First-principles data

hybrid DFT (HSE06) predicts that N_O near the a-HfO2/a-InGaZn4O7 interface (6.5 Å into the amorphous InGaZn4O7 from interface 2, at a site bonded to 1 Ga + 1 In + 2 Zn) (remark: one site in one model; a metastable level; this method missed its lab check; includes rebonding) has a vertical level above valence band of amorphous InGaZn4O7 (charge 0 to -1) of 2.79 eV, a relaxation energy after the vertical transition (charge 0 to -1) of 1.37 eV, a vertical level above valence band of amorphous InGaZn4O7 (charge -1 to 0) of 0.43 eV, a relaxation energy after the vertical transition (charge -1 to 0) of 0.98 eV and a mass-weighted displacement ΔQ between the charge states (0/-1) of 9.4 amu^½ Å.